r2SCAN gives PtMnTi₂ [Fm3̄m, cubic] a wavelength of the reflectance dip of 440 nm and a reflectivity at the dip of 40 %. r2SCAN predicts that Sc2TiRh5B2 [P4/mbm] has a wavelength of the reflectance dip of 630 nm and a reflectivity at the dip of 45 %. r2SCAN predicts that CuCoCa₂N [P4/mmm, tetragonal] has a wavelength of the reflectance dip of 530 nm and a reflectivity at the dip of 43 %. r2SCAN gives MgIn [Pmma] a wavelength of the reflectance dip of 660 nm and a reflectivity at the dip of 76 %. r2SCAN predicts that ZnAuAg [P6̄m2, hexagonal] has a wavelength of the reflectance dip of 700 nm and a reflectivity at the dip of 78 %. r2SCAN+U gives VTa₃Sr₄O₁₂ [Im3̄m, cubic] a wavelength of the reflectance dip of 470 nm and a reflectivity at the dip of 3 %. r2SCAN gives Rh₄La₃Ge₄ [Immm, orthorhombic] a wavelength of the reflectance dip of 570 nm and a reflectivity at the dip of 42 %. r2SCAN predicts that Ga₂PdIr [P4/mmm, tetragonal] has a wavelength of the reflectance dip of 700 nm and a reflectivity at the dip of 47 %.